## F/NiSi(010) (coverage 21.3 atoms nm⁻², clean starting surface, Pnma cell with b shortest), periodic surface cell, 1.13 nm² in area
r2SCAN+rVV10 results
remark: a rebuilt layer, which a real surface needn't reach; from a provisional projection; the starting surface has a lower form
⟨ICOHP⟩ before modification (intact back bonds to Ni and Si, surface Si receiving 3 added F): -2.16 eV
average ICOHP per intact back bond to Ni or Si on the modified surface, for surface Si coordinated by 3 added F: -2.32 eV